Calculations on the Ni_i defect in CdI2-type HfS2 with r²SCAN+rVV10 yield a Ni–S nearest-neighbour bond length for charge +2 of 2.48 Å and a Ni–S nearest-neighbour bond length for charge 0 of 2.21 Å.
With r²SCAN+rVV10, we obtain for wurtzite-phase AlN in which 25% of the cations are replaced by magnesium and 25% by hafnium, with the substituents filling entire cation columns along the polar axis (no applied stress or strain, Al24Mg12Hf12N48 cell, mono-domain) (remark: not checked against measurements) a piezoelectric modulus e33 of 3.01 C m⁻², a piezoelectric modulus e31 of -0.84 C m⁻², a piezoelectric modulus e15 of -0.20 C m⁻² and an effective e31 of a clamped film of -2.68 C m⁻².
Calculations on the band of the Si-O stretch of O bonded to Ga and Si (mixed with the Ga-O stretch of O bonded to Ga and Si; one mode per cell) at the reacting site after the step O-H* + SiMe3(NMe2) → O-SiMe3* + HNMe2 on OH/H-terminated GaAs(110) (one OH on each surface Ga, one H on each surface As) (1.4 nm² supercell) with rev-vdW-DF2 (remark: not checked against measurements; the product may have lower forms) yield an IR intensity per cell with the field normal to the surface of 210 km/mol.
Calculations on monoclinic (P21/c) Hf0.5Zr0.5O2 with Y on 12.5% of the cation sites and W on 6.25% of the cation sites (stress-free, one quasi-random Hf13Zr13Y4W2O64 cell) with r²SCAN+rVV10 (remark: not checked against measurements) yield a ΔE vs. Pca2_1 of -29.7 meV per formula unit.
Calculations on one triplet O2 molecule in amorphous MgAl2O4 (at one cell's lowest site, centred 2.22 Å from the nearest atom of the undisturbed glass, closest contact O to O 2.44 Å) with PBE0-D3(BJ) on r²SCAN+rVV10 geometries (remark: not checked against measurements; a learned potential made the glass; the search can miss sites where the gas takes an electron or reacts) yield an energy of solution from the gas phase (negative if energetically favourable) of 1.62 eV.
With r²SCAN, we obtain for an In atom (bonded to 6 O; 3.70 Å from the defect) at an O vacancy holding two H (charge 0; as two H on metals; the missing O was bonded to 2 In and 2 Zn; nearest metals Zn at 2.0 Å, In at 2.1 Å, Zn at 2.5 Å, In at 2.7 Å and In at 3.4 Å) in amorphous In-Zn oxide (In:Zn = 1:1) (remark: not checked against measurements; a learned potential made the glass; the structure isn't a minimum in HSE06; with the core hole its sign may differ) an In 1s binding energy shift in the initial-state approximation, relative to the In mean in the pristine film of -0.15 eV and an initial-state In 1s core-level binding energy shift relative to the same atom in the defect-free structure of -0.03 eV.
With HSE, we obtain for As_ad on free-standing ML 2H-MoS2 (remark: the same atoms are lower as another defect; such sites, shapes and spins missed their lab check) a net magnetic moment from spin at q = +1 of 2 μB, a d(As–S) to the nearest neighbour at q = +1 of 2.24 Å, an elevation of the arsenic atom above the sheet's outer plane of atoms with charge +1 of 2.20 Å, a net Bader charge of As in the +1 charge state of 0.55 e, a net magnetic moment from spin at q = 0 of 1 μB and a d(As–S) to the nearest neighbour at q = 0 of 2.16 Å.
With harmonic transition-state theory on RPBE//rev-vdW-DF2, we obtain for the reaction Ru(C6H6)(chd)* → Ru(cyclo[CCHCHCHCHCH])(chd)* + H* on Ru(10-15) precovered with 5.9 NH per nm² (1.69 nm² cell, chd: 1,3-cyclohexadiene) (remark: the layer rearranges into a higher form than its reference, and a lower one may exist; the search may have missed a lower arrangement of the layer; may be too fast, as any rise to the separated fragments isn't counted; the reactant is unbound in this method, so this means little) a log10 k_fwd (s⁻¹) at 200 °C of 5.7, a log10 k_fwd (s⁻¹) at 300 °C of 6.9 and a log10 k_fwd (s⁻¹) at 400 °C of 7.8.
With PBEsol ΔSCF on r²SCAN+rVV10 geometries, we obtain for a C atom (in C2H6Al; bonded to 3 H and Al) of the adsorbed product of the step AlMe3 → AlMe2* + Me* on bare Rh(111) (coverage 1.01 per nm²) (remark: not checked against measurements; the product may have lower forms) a vacuum-referenced C 1s BE shift (adsorbate-free substrate's work function added) from the vapor-phase AlMe3 value for C with bonds to 3 H and Al of -0.78 eV.
With LAK ΔSCF on r²SCAN geometries, we obtain for an O atom (neighbours Ga at 1.81 Å (which has 4 O), Ga at 1.85 Å (4 O), In at 2.52 Å (6 O); 2.66 Å from the defect) at interstitial H (charge -1; as H on metal; nearest metals Zn at 1.6 Å, Ga at 2.2 Å, Ga at 2.6 Å, Ga at 3.0 Å and Zn at 3.1 Å) in a-InGaZnO (In:Ga:Zn = 1:1:4) (remark: not checked against measurements; a learned potential made the glass; usually not the lowest form at this charge; includes a lasting rearrangement of the glass; without the cell's charged background, about 0.2 eV higher per unit of positive charge) an oxygen 1s core-level binding energy minus its mean value in the film without defects of -0.40 eV.
With rev-vdW-DF2, we obtain for the band of the bend of CH bonded to two C and Ru (mixed with the C-C stretch of CH bonded to two C and Ru; the highest in wavenumber of 5 such; 2 modes per cell) at the reacting site before the step O-Ru(C5H5)* + H2O → O-Ru(OH)* + CpH (earlier: RuCp2 binds at O-H and loses Cp as CpH) on α-cristobalite SiO2(101) with 4.9 single silanols per nm² (1.6 nm² cell) (remark: such values missed their lab check in r2SCAN+rVV10) an intensity-weighted mean harmonic frequency of 1378 cm-1.
With harmonic transition-state theory on r²SCAN+rVV10//rev-vdW-DF2, we obtain for SiI2N(CH3)2(ads) → SiIN(CH3)2(ads) + I(ads) on Ti5Si3(0001) with mixed Si/Ti termination (remark: the same calculation in rev-vdW-DF2 missed its lab check on barriers; run without spin, with rev-vdW-DF2's change with spin added; the program warned about an electronic state) a log10 k_fwd (s⁻¹) at 200 °C of 3.9, a log10 k_fwd (s⁻¹) at 300 °C of 5.4, a log10 k_fwd (s⁻¹) at 400 °C of 6.5 and a 300 °C reverse rate constant per site at unit coverages, log10(k/s⁻¹) of -6.5.